{"formula": "Ag3Ga4", "sg": "Amm2", "xc": "PBEsol", "ΔEf [eV/atom]": 0.0}
{"formula": "In5AlSb6", "sg": "Cm", "xc": "PBE", "ΔEf [eV/atom]": -0.1}
{"formula": "MgGeZnO3", "sg": "P3m1", "xc": "PBEsol", "ΔEf [eV/atom]": -1.5}
{"formula": "Fe2MnNi2", "sg": "R-3m", "xc": "LDA", "remark": "doubtful: it includes the strain energy of another functional's geometry", "ΔEf [eV/atom]": 0.0}
{"formula": "Ti3O4Te2", "sg": "P-3m1", "xc": "r2SCAN", "remark": "doubtful: it includes the strain energy of another functional's geometry", "ΔEf [eV/atom]": -2.1}
{"formula": "silicon carbide", "sg": "P3m1", "xc": "PBE", "ΔEf [eV/atom]": 0.2, "observed": "SiC (cubic, beta, F-43m): formation enthalpy -65.3 kJ/mol (298.15 K)"}
{"formula": "SbP5As6", "sg": "Cm", "xc": "PBEsol", "remark": "doubtful: it includes the strain energy of another functional's geometry", "ΔEf [eV/atom]": 0.1}
{"formula": "Sn2Ge3Si7", "sg": "Cm", "xc": "PBEsol", "ΔEf [eV/atom]": 0.1}
{"formula": "FeCoPdRu", "sg": "Pmmm", "xc": "PBEsol", "ΔEf [eV/atom]": 0.2}
{"formula": "ordered AlIn0.5Ga0.5O3", "sg": "P-3m1", "xc": "PBEsol", "ΔEf [eV/atom]": -2.4}
{"formula": "PtAgIr3", "sg": "R3m", "xc": "PBE", "ΔEf [eV/atom]": 0.2}
{"formula": "Ti3Cu2Ag", "sg": "Pmmn", "xc": "LDA", "ΔEf [eV/atom]": -0.1}
{"formula": "Cd2HgSe3", "sg": "P3m1", "xc": "LDA", "ΔEf [eV/atom]": -0.4}
{"formula": "ordered Sn0.5Ge0.5O2", "sg": "P21/c", "xc": "PBE", "ΔEf [eV/atom]": -1.6}
{"formula": "PdNi2", "sg": "P63/mmc", "xc": "PBEsol", "ΔEf [eV/atom]": 0.2}
{"formula": "MgGdP2", "sg": "I41/amd", "xc": "PBE+U", "ΔEf [eV/atom]": -0.7}